Within PET-MAD-S 1.6 (machine-learned potential), LaPdZn [Pnma] is found to have a V/N of 21 Å^3/atom. The (100) surface of Ga5NPAs3 [Imm2] (7.6 Å film) was studied in optPBE-vdW (remark: doubtful: it includes the strain energy of another functional's geometry), where its surface formation energy equals 0.6 J m⁻². Within DFT (LDA), the (10-10) facet of Cd3SSe2 [P63mc] (3.7 Å film) is found to have a calculated min. direct gap of 1.734 eV. Within r2SCAN+SOC, the (11-20) facet of Mo2N4TiV [P-6m2] (4.2 Å film) is found to have a DOS within ~0.2 eV of E_F of 0.655 states/eV per atom. Within rev-vdW-DF2, a (101) film of Pt4Au (about 10 Å thick ({531} on the underlying cubic axes), with Pd for the outermost Pt) is found to have a vacuum work function of 5.1 eV. Within DFT-r2SCAN, an In-for-Ge substitution (In_Ge) in Ge4TaZr5 [P4/m] (1 in 12) is found to have a lattice parameter along the a axis of 7.141 Å, a c-axis length of 3.765 Å, an average distance from the impurity site to the 9 nearest atoms of 2.867 Å and a lattice volume change on a per-atom basis of 1.424 %. Within PET-OMat-S (machine-learned potential), CoIn [P6/mmm] is found to have a V/N of 18 Å^3/atom. A S-for-Te substitution (S_Te) in IPdTe [P42/mmc] (1 in 8) was studied in DFT-r2SCAN (remark: doubtful), where its DOS within ~0.4 eV of E_F equals 0.406 states/eV per atom.